At the RPBE//rev-vdW-DF2 level, the surface reaction CH₂CO_ads → CH₂C_ads + O_ads on single-crystal Ru(10-15) (remark: not checked against measurements) shows a reaction energy E_rxn, non-interacting separate adsorbates of -1.12 eV. At the optB88-vdW//r²SCAN+rVV10 level, the reaction BuSH → C4H9S* + H* (by C-H scission; BuSH = butanethiol) on pristine Mo(110) (1.12 nm² supercell) (remark: not checked against measurements) shows a reaction energy from the separated reactants to the adsorbed products of -2.04 eV.